First-principles data

Within MGGAC, MnNa$_2$F$_6$ (C2/m) (with the lattice vectors of Ag$_2$MnF$_6$) is found to have a largest spin moment on one atom of 2.793 μB.